HSE06, of the electrons alone, at long wavelengths predicts that ScIn(OCN)₂(OH)₄ in P1 has a birefringence of 0.190 and a refractive index of 1.570.